{"compound": "Ru", "space_group": "P63/mmc", "system": "B-H pair (interstitial B and interstitial H), 96-site supercell, 4.70 Å apart, sharing no host neighbours, B beside 6 Ru, H beside 6 Ru", "method": "r2SCAN", "excess relaxation volume of the pair over the two separated defects combined [Å3]": 0.0, "maximum displacement d_max of the host atoms [angstrom]": 0.13, "Bader charge on B [e]": -0.05, "shortest boron-ruthenium distance [angstrom]": 2.02, "Bader charge on H [e]": -0.20, "shortest hydrogen-ruthenium distance [angstrom]": 1.92}
{"compound": "Mo", "space_group": "No. 229", "system": "interstitial H paired with Mn substituting for Mo, 108-site supercell, pair separation 2.80 Å, 2 common host neighbors, H coordinated by 4 Mo", "method": "r2SCAN", "excess relaxation volume of the pair over the two separated defects combined [Å3]": 0.2, "maximum displacement d_max of the host atoms [angstrom]": 0.09, "Bader charge on Mn [e]": 0.28, "shortest manganese-molybdenum distance [angstrom]": 2.74, "off-center displacement of Mn [angstrom]": 0.02, "Bader charge on H [e]": -0.54}